DFT results

1. zincblende boron nitride, Be$_{B}$ center, q = -1, defect density 1×10²⁰ cm⁻³, RTA at 300 K, without phonon-carrier scattering: r2SCAN + T-matrix and Boltzmann transport (remark: this method missed its lab check on dopants that give free carriers; the defect's scattering is probably a little low) 50% accumulation frequency of the lattice thermal conductivity 9.8 THz, phonon mean-free-path threshold below which 50% of heat conduction occurs 290 nm
2. 3C-carborundum (space group F-43m), Mo$_{Si}$ center, charge state 0, 2 unpaired spins, defect concentration 1e20 cm⁻³, at 300 K in the relaxation time approximation: r2SCAN + T-matrix and Boltzmann transport (remark: this method missed its lab check; leaves out scattering by the defect's spin or reorientation; may not be converged in the phonon mesh) 50% accumulation frequency of the lattice thermal conductivity 2.3 THz, phonon mean-free-path threshold below which 50% of heat conduction occurs 1300 nm